Computed values

According to PET-MAD-S 1.6 (machine-learned potential), Cu2GeSSe2 [Imm2] (remark: without LO-TO splitting) has a top optical phonon of 299 cm⁻¹.

According to r²SCAN+rVV10, the NiIr4W5 (101) surface [P4/mmm] (d_slab = 10.8 Å) has a density of states within about 0.2 eV of the Fermi level of 0.689 states/eV per atom.

At the r2SCAN level, the (010) surface of TiWNi2Si2 [P21/m] (5.4 Å film) shows a density of states within about 0.2 eV of the Fermi level of 0.661 states/eV per atom.

According to PBEsol, GaPdY2 [P4/mmm] has an elastic constant C13 of 69.51 GPa, an elastic constant C33 of 102.4 GPa, an elastic constant C44 of 39.37 GPa, a Poisson's ratio (Hill average) of 0.324, a longitudinal speed of sound in a polycrystal of 4.320 km/s and a transverse speed of sound in a polycrystal of 2.203 km/s.

According to PBEsol, the Li6NCl3 (11-20) surface [P-3m1] (d_slab = 7.2 Å) has an ionization potential of 3.48 eV.

At the AM05 level, a (100)-oriented film of ZrMn2Ge2 (ca. 8 Å thick, in the ordered crystal's own setting) shows a net moment of 0.82 μB per atom.

According to r²SCAN+SOC, Cu(i)[0] in CuScCaS2Te [Cmcm] (36-atom supercell, referenced to the pure elements) (remark: doubtful: it includes the strain energy of another functional's geometry) has a defect formation energy of 1.32 eV.

According to HSE12s, the Pd4Pt (110) surface [I4/m] (d_slab = 4.3 Å) has a density of states within about 0.2 eV of the Fermi level of 0.901 states/eV per atom.

According to PBEsol, the (100) surface of Mg2LaInSi [I4mm] (6.6 Å film) (remark: doubtful) has a density of states within about 0.2 eV of the Fermi level of 0.830 states/eV per atom.

According to PBEsol, the (10-10) surface of Mg3La3IrPd2 [P-62m] (19.4 Å film) has a surface energy of 1.03 J/m².

According to r2SCAN, Mo(Bi) in Bi2Ta3S6 [P63/mcm] (sublattice concentration 1/8) has a lattice constant a of 5.740 Å, a lattice constant c of 17.25 Å, a mean distance from the doped site to its 2 nearest neighbours of 2.553 Å and a change in volume per atom of -1.317 %.

At the rMS-RPBEl level, AuSrN [P4/nmm] shows a calculated band gap of 0.00 eV.